Computed values

With r2SCAN+rVV10, Reuss's bound at 300 K, we obtain for InScTe3 (space group R3m) a Reuss bulk modulus at 300 K by r2SCAN with dispersion forces of 27.2 GPa.